* Fe3Co2Ni7 (C2, No. 5), (001)-oriented surface, slab thickness = 12.1 Å: r2SCAN meta-GGA calculated band gap 0.00 eV
* Ca7Pd2Au2 (Imm2, No. 44), (010)-oriented surface, slab thickness = 22.9 Å: r2SCAN meta-GGA calculated band gap 0.00 eV
* Hf8C2N3 (C2/m), (110) surface, 11.0 Å film: r2SCAN meta-GGA calculated band gap 0.00 eV
* BaNiIrAs2 (F222, No. 22): SOGGA calculated band gap 0.00 eV